First-principles data

tetragonal NbSiTi [I4mm]
functional: RPA@r2SCAN
formation energy: -0.42 eV/atom

rhombohedral ordered In₀.₈Ga₀.₂As₀.₆Sb₀.₄ [R3m]
functional: PBEsol
formation energy: -0.11 eV/atom

Hf4NbVC6 [C2/m]
functional: r2SCAN
formation energy: -0.93 eV/atom

orthorhombic H₂IRbSe [Pmma]
functional: PBEsol
formation energy: -0.65 eV/atom

monoclinic Mg₂N₄TaZr [P2/m]
functional: r2SCAN
formation energy: -1.43 eV/atom

tetragonal Ag₂AuBaPt [I4mm]
functional: MACE-MPA-0 (machine-learned potential)
formation energy: -0.36 eV/atom

hexagonal Pb₂Se₆SnTa₃ [P-62m]
functional: LDA
remark: doubtful: it includes the strain energy of another functional's geometry
formation energy: -0.67 eV/atom

orthorhombic AlN₇Sc₆ [Immm]
functional: optB86b-vdW
remark: doubtful: it includes the strain energy of another functional's geometry
formation energy: -2.01 eV/atom

Na2LiBi [P63/mmc]
functional: r2SCAN
formation energy: -0.57 eV/atom

trigonal AuCdNaS₂ [P3m1]
functional: PET-OMat-S (machine-learned potential)
formation energy: -0.56 eV/atom

tetragonal AlNbRhRu [I-4m2]
functional: PBEsol
formation energy: -0.63 eV/atom

rhombohedral Hf₂InN [R3m]
functional: mBEEF
remark: doubtful: it includes the strain energy of another functional's geometry
formation energy: -1.08 eV/atom